DFT results

## monoclinic Y₂Mo₃Ge₄ (#14)
DFT-r2SCAN results
density: 7.88 g/cm³
signed distance to the hull of all other phases (positive above): 12 meV per atom
cohesive energy: 5.07 eV atom⁻¹
total DOS at the Fermi energy: 0.35 per eV per atom

## SrCa2CdO4 (Cmmm)
DFT-r2SCAN results
density: 4.97 g/cm³
signed distance to the hull of all other phases (positive above): 33 meV per atom
cohesive energy: 4.94 eV atom⁻¹

## monoclinic LiVOF₃ (#4)
r2SCAN+U results
density: 3.12 g/cm³
signed distance to the hull of all other phases (positive above): 12 meV per atom

## tetragonal SmNi₂As₂ (#129)
DFT-r2SCAN results
density: 8.56 g/cm³
signed distance to the hull of all other phases (positive above): 4 meV per atom
total DOS at the Fermi energy: 0.33 per eV per atom

## tetragonal Zn₂AsI (#122)
DFT-r2SCAN results
density: 5.06 g/cm³
signed distance to the hull of all other phases (positive above): -3 meV per atom
cohesive energy: 2.18 eV atom⁻¹

## orthorhombic Dy₃NiSn₃ (#44)
DFT-r2SCAN results
density: 8.50 g/cm³
signed distance to the hull of all other phases (positive above): 94 meV per atom
total DOS at the Fermi energy: 0.72 per eV per atom

## monoclinic Ag₂CdSiSeS₃ (#7)
r2SCAN+rVV10 results
density: 4.87 g/cm³
signed distance to the hull of all other phases (positive above): 16 meV per atom
cohesive energy: 3.57 eV atom⁻¹

## ZrCl (R-3m)
r2SCAN+D4 results
density: 4.57 g/cm³
signed distance to the hull of all other phases (positive above): -60 meV per atom
total DOS at the Fermi energy: 0.22 per eV per atom

## tetragonal ZrIn (#123)
DFT-r2SCAN results
density: 7.80 g/cm³
signed distance to the hull of all other phases (positive above): -34 meV per atom
cohesive energy: 4.48 eV atom⁻¹
total DOS at the Fermi energy: 0.58 per eV per atom

## rhombohedral InGeTe (#166)
vdW-DF-cx results
density: 5.66 g/cm³
signed distance to the hull of all other phases (positive above): 52 meV per atom
total DOS at the Fermi energy: 0.03 per eV per atom

## triclinic AgCoF₆ (#2)
r2SCAN+U results
density: 4.45 g/cm³
signed distance to the hull of all other phases (positive above): 15 meV per atom

## monoclinic Ca₂RuIrO₆ (#12)
DFT-r2SCAN results
density: 6.95 g/cm³
signed distance to the hull of all other phases (positive above): 7 meV per atom
cohesive energy: 5.43 eV atom⁻¹
total DOS at the Fermi energy: 0.12 per eV per atom

## monoclinic GdS₂ (#14)
DFT-r2SCAN results
density: 5.91 g/cm³
signed distance to the hull of all other phases (positive above): 5 meV per atom
cohesive energy: 5.29 eV atom⁻¹
observed: GdS2 (phase not stated): density = 5.98 g/cm³ (x-ray)

## L10 CrPt (P4/mmm)
r2SCAN+rVV10 results
density: 14.51 g/cm³
signed distance to the hull of all other phases (positive above): -155 meV per atom
cohesive energy: 5.37 eV atom⁻¹
total DOS at the Fermi energy: 0.53 per eV per atom

## Cs2Se (Pnma)
r2SCAN+rVV10 results
density: 4.46 g/cm³
signed distance to the hull of all other phases (positive above): -177 meV per atom
cohesive energy: 2.74 eV atom⁻¹
observed: Cs2Se (phase not stated): density = 4.39 g/cm³ (pycnometric), cohesive energy = 2.85 eV per atom (heats of formation)

## TbNiGe (Pnma)
DFT-r2SCAN results
density: 9.08 g/cm³
signed distance to the hull of all other phases (positive above): -34 meV per atom
total DOS at the Fermi energy: 0.59 per eV per atom

## ScAu3 (Pmmn)
DFT-r2SCAN results
density: 14.71 g/cm³
signed distance to the hull of all other phases (positive above): 10 meV per atom
cohesive energy: 4.26 eV atom⁻¹
total DOS at the Fermi energy: 0.38 per eV per atom

## Sr₄Al₆O₁₂Te sodalite
DFT-r2SCAN results
density: 3.33 g/cm³
signed distance to the hull of all other phases (positive above): -14 meV per atom
cohesive energy: 6.06 eV atom⁻¹

## monoclinic Na₃Mg₂SbO₆ (#12)
r2SCAN+rVV10 results
density: 4.27 g/cm³
signed distance to the hull of all other phases (positive above): -40 meV per atom
cohesive energy: 4.54 eV atom⁻¹

## Sr2RhCu (P63/mmc)
vdW-DF3-opt2 results
density: 4.70 g/cm³
signed distance to the hull of all other phases (positive above): -6 meV per atom
total DOS at the Fermi energy: 0.53 per eV per atom

## α-VIr
DFT-PBEsol results
density: 15.11 g/cm³
signed distance to the hull of all other phases (positive above): -17 meV per atom
total DOS at the Fermi energy: 0.64 per eV per atom

## cubic Mg₆Cu₁₆Si₇ (#225)
DFT-r2SCAN results
density: 5.81 g/cm³
signed distance to the hull of all other phases (positive above): -13 meV per atom
cohesive energy: 3.82 eV atom⁻¹
total DOS at the Fermi energy: 0.19 per eV per atom
observed: density = 5.57 g/cm³ (Th6Mn23 type)

## tetragonal CaSc₂Pt₃ (#123)
DFT-r2SCAN results
density: 10.53 g/cm³
signed distance to the hull of all other phases (positive above): -3 meV per atom
cohesive energy: 5.74 eV atom⁻¹
total DOS at the Fermi energy: 0.50 per eV per atom

## monoclinic Y₅Ir₂O₁₂ (#12)
DFT-r2SCAN results
density: 6.74 g/cm³
signed distance to the hull of all other phases (positive above): 9 meV per atom
cohesive energy: 6.50 eV atom⁻¹